Computed values

compound, case, functional, remark, "EB(W 4f7/2) (EF = 0, calibrated to one experimental line) [eV]", XPS chemical shift of W 4f7/2 from the substrate component [eV]
clean W(110), "surface W atom (bonded to 10 W, and to Ti and Br of the adsorbate; level with the adsorbate-free surface's top heavy atom; one of 4 alike) beside reacted TiBr4 (split into Br2Ti (on W) and 2 × Br (on W)), adsorbate coverage of 0.88 per nm²", PBEsol ΔSCF on r2SCAN+rVV10 geometries, "its lab check passed, but had no case like this; other products may be lower", 31.12, -0.27